Simulation summary

Compound & Case & Theory & Remark & Quadrupole coupling C_Q of ¹⁷O [MHz] \\
\hline
amorphous InGaZnO4 of low density (4.75 g/cm³) & O atom (bonded to 2 In and 2 Zn; 2.83 Å from the defect) at an O vacancy holding one H (charge -1; as H on metal; the missing O was bonded to 1 In and 3 Zn; nearest metals Zn at 1.7 Å, In at 2.0 Å, Zn at 2.3 Å, Zn at 3.1 Å and Zn at 3.2 Å) & HSE06 on r2SCAN geometries & such values missed their lab check; a learned potential made the glass; it may ionize in a larger cell; metals trap two of the electrons, and in HSE06 such forms are almost never as stable as charge +1 & 2.94 \\